When the aqueous-phase oxidation of the germanium–silicon bond in GeH(SiH3)(OH)-SiH3 (a model cluster for SiGe) using H2O2 as the oxidant along with NH3 (3 additional explicit water molecules, 1 M preassociated etchant, stepwise oxidation) is calculated with ωB97M-V/SMD//B3LYP-D4 (remark: this method missed its lab check; the change with temperature is unreliable; ωB97M-V's barriers for Ge and SiGe are far above those from measured etch rates), the ΔG‡ at 80 °C (maximum rise in G from the reactants or any prior minimum) is 76.6 kJ mol⁻¹ and the per-bond log10 TST rate (rate in s⁻¹) for 1 M preassociated etchant at T = 80 °C is 1.5.